First-principles data

[r2SCAN] CdZn3S4 (P-43m): density = 4.33 g/cm³, energy above competing phases = 18 meV/atom, cohesive energy = 3.08 eV/atom
[r2SCAN] K3Cu6S7 (P-4m2): density = 3.84 g/cm³, energy above competing phases = 50 meV/atom, cohesive energy = 3.52 eV/atom, states at Fermi level = 0.62 per eV per atom
[r2SCAN] ZnNi3O4 (Pm-3m): magnetic moment = 0.00 μB/atom
[PBE] GdPt3Si (P4mm): magnetic moment = 0.00 μB/atom
[HSE06] KCuZnF6 (F-43m): density = 3.87 g/cm³
[HSE06] LuYCu2Te4 (P2/m): computed least direct gap = 1.20 eV
[r2SCAN] RuIrO4 (I41md): magnetic moment = 0.00 μB/atom
[r2SCAN+U] Ba3CoO5 (I4/mcm): largest atomic moment = 2.95 μB, magnetisation = 0.00 T, lead of parallel spins over the best other order = -1 meV per magnetic atom